Calculated properties

PET-OMat-S (machine-learned potential) run on WMoCo6 in P-6m2, at 10 GPa finished: volume = 11.1 Å³/atom
PBEsol run on VTaS5 in #25 (remark: doubtful: it relaxed to a cell whose proportions differ from the given one's by over 8%) finished: volume = 25.9 Å³/atom
PBEsol run on WNb in #65, at 12 GPa finished: volume = 15.7 Å³/atom
PBE run on RuAl4 in C2/m, at 10 GPa finished: volume = 14.1 Å³/atom